| Compound | Symmetry | Theory | Remark | Energy of mixing from MgLa2 and MgCd2 in the I4/mmm structure [meV/atom] |
|---|---|---|---|---|
| MgLaCd | Cmcm, no. 63 | PBEsol | doubtful: the cell and its end members may not have kept one structure | -174.6 |